Computed values

DFT-HSE06 run on a Si vacancy near the interface of SiO2 on 4H-SiC(1-100), 1.9 Å into the 4H-SiC from interface 1, at a site bonded to 4 C (remark: one site in one model; the defect moves or rebonds away from this site; a broken-symmetry spin state; this method missed its lab check) finished: transition level above valence band of 4H-SiC (0/-2) = 2.54 eV, transition level below conduction band of 4H-SiC (0/-2) = 0.59 eV, transition level above valence band of amorphous SiO2 (0/-2) = 4.69 eV, transition level below conduction band of amorphous SiO2 (0/-2) = 2.78 eV
TASK run on O interstitial near the Al2O3/4H-SiC(0001) interface, 0.4 Å into the amorphous Al2O3 from interface 2, the C face, (000-1), of 4H-SiC against Al2O3, bonded to 3 Si at charge +2, bonded to 2 Al + 1 C at charge -2 (remark: one site in one model; a metastable level in HSE06; includes a wider rearrangement of the stack; the defect moves or rebonds away from this site; its depth differs with its charge; the same calculation in HSE06 missed its lab check) finished: transition level above valence band of 4H-SiC (+2/+1) = 1.77 eV, transition level above valence band of 4H-SiC (+1/0) = 1.12 eV